Computed values

β-Si3N4(0001) functionalized with 6.0 NH2 and 6.0 NH per square nanometer, reaction N-SiH(NMe2)2* + NH3 + NH3 → N-SiH(NH2)(NMe2)* + HNMe2 + NH3 (co-reactant's ligand exchange; following N-H* + SiH(NMe2)3 → N-SiH(NMe2)2* + HNMe2; the grafted Si is bonded to one NH of the surface), A_cell = 1.50 nm² by r2SCAN+rVV10 => H-N distance at the transition state (a bond that the reaction forms, shorter of two) 1.10 Å, H-N distance at the transition state (a bond that the reaction forms, longer of two) 1.82 Å, saddle-point distance R(Si···N) of the bond formed in the reaction 1.85 Å, transition-state N-H bond length, shorter of the two bonds broken 1.06 Å, interatomic N-H distance at the TS for the longer of two bonds that break 1.62 Å, TS bond length of the scissile Si-N bond 1.90 Å
Si(111) slab whose topmost Si atoms each carry one H, reaction Si-H* + SiH(NMe2)3 → Si-SiH(NMe2)2* + HNMe2 (ligand exchange on a hydrogen-ended surface), A_cell = 1.15 nm² by r2SCAN+rVV10 (remark: the saddle covers only part of the step) => saddle-point distance R(H···N) of the bond formed in the reaction 1.02 Å, d_TS(Si-Si) for the new bond 2.50 Å, TS bond length of the scissile Si-H bond 2.75 Å, TS bond length of the scissile Si-N bond 2.34 Å